Computed values

crystal	symmetry	case	method	remark	result
Dy₂O₃ (dysprosium oxide)	Ia3̄, No. 206	Ni interstitial	r2SCAN with HSE06 band edges	a lower state may be missing; less sure for a partly filled d or f shell; an unsure finite-size correction; the carriers may be the host's own; a charge may not be stable; the host's gap may be too narrow	(+3/+4) transition level above the valence band 0.33 eV; (+3/+4) transition level below the conduction band 5.12 eV
rhombohedral barium titanate	-	vanadium atom occupying a Ti lattice site	DD-RSH-CAM	less sure for a partly filled d or f shell; the carriers may be the host's own; a charge may not be stable; this method missed its lab check	(-3/-1) transition level above the valence band 3.75 eV; (-3/-1) transition level below the conduction band 1.44 eV
4H-silicon carbide	-	pair made of a Mg atom occupying a Si lattice site and an O atom occupying a C lattice site, lowest-energy configuration for each charge state	hybrid DFT (HSE06)	not checked against measurements	(-1/0) acceptor level above the valence band 2.99 eV; pressure coefficient of the (0/-1) transition level relative to the valence band maximum 19 meV/GPa; pressure coefficient of EC − ε(0/-1) -17 meV/GPa
α-alumina	R3̄c, No. 167	Mo atom occupying an Al lattice site, total magnetic moment 0 μB for q = -3 and 1 μB for q = -4, metastable configuration at q = -3	HISS	a lower electronic state was found; an unsure charge correction; this method missed its lab check	(-4/-3) transition level above the valence band 7.14 eV; (-4/-3) transition level below the conduction band 2.31 eV
c-silicon	-	pair made of a substitutional Au impurity and a substitutional Ga impurity, lowest-energy configuration for each charge state	hybrid DFT (HSE06)	the spin is unsure	(0/+1) donor level above the valence band 0.21 eV; pressure coefficient of the (+1/0) transition level relative to the valence band maximum 2 meV/GPa; pressure coefficient of EC − ε(+1/0) -20 meV/GPa
ordered In₀.₅Al₀.₅P	P4̄m2, No. 115	Sb atom occupying an In lattice site	DD-RSH-CAM	a charge may not be stable	(-1/0) acceptor level above the valence band 2.16 eV; (-1/0) acceptor level below the conduction band 0.21 eV; (-2/-1) double acceptor level above the valence band 2.37 eV; (-2/-1) double acceptor level below the conduction band 0.01 eV
zinc-blende boron arsenide	-	Pt interstitial	r2SCAN with HSE06 band edges	a lower state may be missing; spin-orbit coupling matters here, and is left out; less sure for a partly filled d or f shell; a charge may not be stable	(+1/+2) double donor level above the valence band 0.01 eV; (+1/+2) double donor level below the conduction band 1.82 eV
BiSbTe3	P2/m	interstitial As, an ordered alloy	r2SCAN+rVV10 with HSE06 band edges	an unsure finite-size correction; a lower state may be missing; spin-orbit coupling matters here, and is left out; this method missed its lab check	(-1/+3) transition level above the valence band 0.32 eV; (-1/+3) transition level below the conduction band 0.29 eV
B₄C (boron carbide)	Cm, No. 8	Pd interstitial	G₀W₀@r2SCAN + r2SCAN relaxation energies	a lower state may be missing; less sure for a partly filled d or f shell; an unsure finite-size correction; the host's gap may be too narrow; not converged with the cell's size; not checked against measurements	(+1/+2) double donor level above the valence band 0.19 eV
ordered Mg₀.₅Zn₀.₅O	Pmc2₁, No. 26	Re atom occupying a Mg lattice site, ordered phase of the alloy	r2SCAN with HSE06 band edges	spin-orbit coupling matters here, and is left out; less sure for a partly filled d or f shell; a charge may not be stable; the host's gap may be too narrow	(+1/+2) double donor level above the valence band 2.99 eV; (+1/+2) double donor level below the conduction band 0.88 eV; (0/+1) donor level above the valence band 3.12 eV; (0/+1) donor level below the conduction band 0.74 eV
InGaZnO4	P2/m	Sn on In's site next to a vacancy of Zn, with its cations ordered, on the In site with 6 O neighbours at a mean 2.19 Å, net spin 1 μB at charge 0 and 0 μB at charge -1	DFT (r2SCAN)	one charge is never the lowest (negative U); this method missed its lab check	(-1/0) acceptor level above the valence band 0.21 eV; (-1/0) acceptor level below the conduction band 1.58 eV
ordered GeSe₀.₇₅S₀.₂₅	P1̄, No. 2	H interstitial, ordered phase of the alloy	DD-RSH-CAM	a lower state may be missing; this method missed its lab check	(-1/+1) transition level above the valence band 0.92 eV; (-1/+1) transition level below the conduction band 0.49 eV
sinoite (disilicon dinitride oxide)	-	vacant Si site, lowest-energy configuration for each charge state	DD-r2SCAN	a doubtful state; not checked against measurements	(0/+1) donor level above the valence band 2.18 eV; pressure coefficient of the (+1/0) transition level relative to the valence band maximum 5 meV/GPa; pressure coefficient of EC − ε(+1/0) 58 meV/GPa
GaAlSb2	P-4m2	K on Ga's site, an ordered alloy	r2SCAN+rVV10 with HSE06 band edges	spin-orbit coupling matters here, and is left out; a charge may not be stable	(-2/0) transition level above the valence band 0.56 eV; (-2/0) transition level below the conduction band 0.53 eV
luzonite Ga₀.₇₅Al₀.₂₅As	-	Au atom occupying an Al lattice site, ordered phase of the alloy	DD-RSH-CAM	spin-orbit coupling matters here, and is left out; less sure for a partly filled d or f shell	(-2/-1) double acceptor level above the valence band 0.85 eV; (-2/-1) double acceptor level below the conduction band 1.04 eV
ZrSiO₄ (zirconium silicate)	I4₁/amd, No. 141	Ti atom occupying a Si lattice site	hybrid DFT (HSE06)	less sure for a partly filled d or f shell; the host's gap may be too narrow; this method missed its lab check	(-1/0) acceptor level above the valence band 5.40 eV; (-1/0) acceptor level below the conduction band 1.05 eV